At the HISS level, the (11-20) surface of BeCdSSe [P3m1] (17.1 Å film) shows an electron affinity of 3.1 eV. At the rVV10 level, a sheet of TeAsCl [P63mc] (2 layers) (remark: doubtful) shows an electron affinity of 7.0 eV. At the r2SCAN level, the (001) surface of SrMgSn [Pnma] (17.5 Å film) shows an electron affinity of 2.1 eV. According to WC, the (110) surface plane of ZnHgSSe [No. 17] (8.1-Å-thick slab) has an electron affinity of 4.4 eV. According to MS-PBEl, the (11-20) surface of Cd2Hg2SSe3 [P3m1] (10.7 Å film) has an electron affinity of 4.4 eV. According to HSE06, Cr substituting for Mo in a sheet of MoTe2 (1 in 12) has an electron affinity of 3.8 eV. According to r2SCAN, the (100) surface plane of HgSe [No. 59] (6.5-Å-thick slab) has an electron affinity of 4.8 eV. According to HSE06, the (010) surface of BaNb2O6 [C2/m] (7.8 Å film) has an electron affinity of 1.9 eV. According to HSE06, the (11$\bar{2}$0) surface plane of Ga$_5$NP$_3$As [No. 160] (5.6-Å-thick slab) has an electron affinity of 4.5 eV. According to HSE06, the (101) surface of Rb2PdBr4Cl2 [I4/mmm] (5.9 Å film) has an electron affinity of 4.9 eV. At the GAM level, a thin (100)-oriented layer of AgMgRbTe$_2$ (ca. 9 Å thick, outermost tellurium exchanged for selenium) shows an electron affinity of 2.9 eV. At the HSE06 level, the (11$\bar{2}$0) surface plane of ZnCd$_2$SSe$_2$ [No. 156] (8.3-Å-thick slab) shows an electron affinity of 3.9 eV. According to HSEsol, the (10$\bar{1}$0) surface plane of Co$_2$CdF$_6$ [No. 162] (4.5-Å-thick slab) has an electron affinity of 3.2 eV. At the optPBE-vdW level, the (100) surface plane of Zn$_4$CdS$_3$Te$_2$ [No. 44] (8.1-Å-thick slab) shows an electron affinity of 4.1 eV. At the HSE06+D3 level, a freestanding sheet of ordered GaTe$_{0.5}$Se$_{0.5}$ [No. 186] (layer number N = 1) (remark: doubtful) shows an electron affinity of 3.9 eV. According to HSE06, the (001) surface plane of Gd$_2$SCl$_4$ [No. 15] (6.8-Å-thick slab) has an electron affinity of 2.2 eV.